Computed values

Calculations on Zr2Si (I4/mmm) with hybrid DFT (HSE06) (remark: doubtful: it includes the strain energy of another functional's geometry) yield a heat of formation of -0.75 eV/atom. Experiment gives Zr2Si (I4/mcm) a formation enthalpy of -210 kJ/mol (298 K).